{"formula": "BaSn2Te3", "sg": "P-3m1, trigonal", "xc": "HSE06", "remark": "doubtful: it includes the strain energy of another functional's geometry", "formation energy [eV/atom]": -0.80}
{"formula": "RbNaMg2P2", "sg": "P4mm, tetragonal", "xc": "PET-OMat-S+D3(BJ) (machine-learned potential)", "formation energy [eV/atom]": -0.62}
{"formula": "Hg2NI", "sg": "P63/mmc", "xc": "SOGGA", "formation energy [eV/atom]": 0.17}
{"formula": "Cd2Hg4Zn6Te9Se3", "sg": "Fmm2", "xc": "MACE-MPA-0 (machine-learned potential)", "formation energy [eV/atom]": -0.41}
{"formula": "BaCrO4", "sg": "I41/amd", "measured": "BaCrO4 (Pnma): formation enthalpy = -1428 kJ/mol (298 K)", "xc": "HSE06", "formation energy [eV/atom]": -2.24}
{"formula": "Ge2SeTe", "sg": "Pmc21", "xc": "OFR2", "remark": "doubtful: it includes the strain energy of another functional's geometry", "formation energy [eV/atom]": -0.09}
{"formula": "CsZnAs", "sg": "C2/m, monoclinic", "xc": "TM", "remark": "doubtful: it includes the strain energy of another functional's geometry", "formation energy [eV/atom]": -0.41}
{"formula": "LaYCu2Hf4N8", "sg": "Amm2, orthorhombic", "xc": "r2SCAN+SOC", "formation energy [eV/atom]": -1.52}
{"formula": "PbGeO4", "sg": "Pnc2", "xc": "MACE-MPA-0 (machine-learned potential)", "formation energy [eV/atom]": -1.30}
{"formula": "BaO4", "sg": "C2/c", "xc": "SevenNet-0 (machine-learned potential)", "remark": "doubtful: it relaxed to a cell whose proportions differ from the given one's by over 8%", "formation energy [eV/atom]": -1.16}
{"formula": "Rb4KF5", "sg": "I4/mmm", "xc": "r2SCAN", "formation energy [eV/atom]": -2.88}
{"formula": "CsAgS3", "sg": "C2/c", "xc": "PBEsol+D3", "remark": "doubtful: it includes the strain energy of another functional's geometry", "formation energy [eV/atom]": -0.55}
{"formula": "Nb6Mo5Ru", "sg": "Immm, orthorhombic", "xc": "MS-PBEl", "remark": "doubtful: it includes the strain energy of another functional's geometry", "formation energy [eV/atom]": -0.19}
{"formula": "Sn2SiSe3S", "sg": "Cm, monoclinic", "xc": "PBEsol", "formation energy [eV/atom]": -0.40}
{"formula": "Zr5Ru4Cu", "sg": "P4/mmm, tetragonal", "xc": "PET-OMAD-S (machine-learned potential)", "formation energy [eV/atom]": -0.52}
{"formula": "Rh4PdAl5", "sg": "P4/mmm, tetragonal", "xc": "SG4", "remark": "doubtful: it includes the strain energy of another functional's geometry", "formation energy [eV/atom]": -1.03}
{"formula": "Cs2Fe4Sb3P", "sg": "Amm2, orthorhombic", "xc": "AM05", "remark": "doubtful: it includes the strain energy of another functional's geometry", "formation energy [eV/atom]": -0.11}
{"formula": "BiSbO3", "sg": "P21, monoclinic", "xc": "PBEsol", "formation energy [eV/atom]": -1.34}
{"formula": "Sc2AlN", "sg": "P63/mmc, hexagonal", "xc": "PET-OMAD-S (machine-learned potential)", "formation energy [eV/atom]": -1.24}
{"formula": "Fe3Pt4Cu", "sg": "P4/mmm", "xc": "HSE06", "formation energy [eV/atom]": -0.46}
{"formula": "Cd4SSe2Te", "sg": "Amm2, orthorhombic", "xc": "PBEsol", "formation energy [eV/atom]": -0.50}
{"formula": "MgLi2SiSe3S", "sg": "Cm, monoclinic", "xc": "PET-OMat-S (machine-learned potential)", "formation energy [eV/atom]": -1.02}
{"formula": "ZrTiN", "sg": "C2/m", "xc": "HSE06", "remark": "doubtful: it includes the strain energy of another functional's geometry", "formation energy [eV/atom]": -1.32}
{"formula": "Zr2TaTe6", "sg": "C2/m, monoclinic", "xc": "HSE06+D3(BJ)", "formation energy [eV/atom]": -0.80}